First-principles data

Formula & Case & Method & Remark & Tensile stress at 28.5% strain [GPa] & Tensile stress at 30% strain [GPa] \\
\hline
Ru replacing Cu at the Σ5 [001](210) symmetrical tilt boundary of fcc Cu & 0.14 nm² of GB area per Ru atom, stretched perpendicular to the GB plane at 0 K, in-plane lattice parameters fixed, bicrystal of 30 sites, 3.6 Å minimum width, GBs 12 Å apart, strain measured from the undoped bicrystal length, tension taken as positive & RPBE & not fully relaxed & 11.6 & 12.0 \\